Computed values

We ran DFT-r2SCAN on N located at the Σ5 (001) twist grain boundary of fcc Rh (A = 0.72 nm² per solute) (remark: only its sign was checked against measurements) and found that its Rice-Wang change in the work of separation per solute atom (negative if embrittling) (solute at its most stable site on either fracture surface) is -1.33 eV and its change in the work of separation per area (solute at its most stable site on either fracture surface) is -0.30 J/m².

We ran RPBE on Ta at the Σ9 symmetric tilt boundary with GB plane (114) and tilt axis [1-10] in bcc W (A = 0.85 nm² per solute) (remark: only its sign in r2SCAN was checked against measurements) and found that its Rice-Wang change in the work of separation per solute atom (negative if embrittling) (solute at its most stable site on either fracture surface) is 0.40 eV.

We ran DFT-r2SCAN on F_i at the t-MoSi2(110)/Ru(0001) commensurate interface (Γ = 1/1.24 atoms/nm², 7:19 interface supercell, twisted by 4.2°, Ru lattice strained 1.6% and 1.3%) (remark: this method missed its lab check; an idealized interface, with no sites tried inside the Ru; the conductor would break within itself first) and found that its Rice-Wang change in the work of separation per solute atom (negative if embrittling) (solute on the MoSi2 fracture surface) is -4.02 eV and its change in the work of separation per area (solute on the MoSi2 fracture surface) is -0.52 J/m².

When Ta located at the Σ5 (001) twist grain boundary of fcc Cu (A = 0.64 nm² per solute) is calculated with RPBE (remark: only its sign in r2SCAN was checked against measurements), the Rice-Wang change in the work of separation per solute atom (negative if embrittling) (solute left where the cleavage finds it) is 1.33 eV.

When Zr segregant at the N-terminated Mo(110)/TiN(111) coincidence interface (one solute per 0.98 nm² of interface, lattice-matched at 14:13 surface cells with a 0.8° twist, mismatch strain of 0.2% and -2.7% taken up by TiN) is calculated with DFT-PBEsol (remark: the same calculation in r2SCAN missed its lab check; an idealized interface, with no sites tried inside the TiN; the fracture surfaces are metastable), the Rice-Wang change in the work of separation per solute atom (negative if embrittling) (solute on the TiN fracture surface) is -3.46 eV.

When As substituting for Si at the (111) twin boundary in MnP-type NiSi (one solute atom per 1.14 nm²) is calculated with RPBE (remark: not checked against measurements; the cut leaves faces that lie above the crystal's plain ones), the Rice-Wang change in the work of separation per solute atom (negative if embrittling) (solute left where the cleavage finds it) is -0.83 eV.

We ran DFT-PBEsol on P substituting for Rh at the coincidence interface of RhAl(110) with O-terminated α-quartz SiO2(0001) (one solute atom per 1.25 nm², matched at 10:6 surface cells, rotated by 0°, SiO2 strained by 0.9% and -1.1%) (remark: the same calculation in r2SCAN missed its lab check; an idealized interface, with no sites tried inside the SiO2; the partner has distorted; a lower, rearranged form isn't counted; the conductor would break within itself first; the fracture surfaces are metastable; the bare oxygen-rich face may have a lower form) and found that its Rice-Wang change in the work of separation per solute atom (negative if embrittling) (solute on the RhAl fracture surface) is 1.92 eV.

We ran RPBE on F at the Cu/α-Al2O3 coincidence phase boundary, (111) plane of Cu against the Al-terminated (0001) plane of α-Al2O3 (one solute per 0.72 nm² of interface, lattice-matched at 13:4 surface cells with a 13.9° twist, mismatch strain of -4.2% and -4.2% taken up by Al2O3) (remark: the same calculation in r2SCAN missed its lab check; an idealized interface, with no sites tried inside the Al2O3; the cell's two interfaces act on each other across the thin layer; the fracture surfaces are metastable) and found that its Rice-Wang change in the work of separation per solute atom (negative if embrittling) (solute on the Cu fracture surface) is -0.43 eV.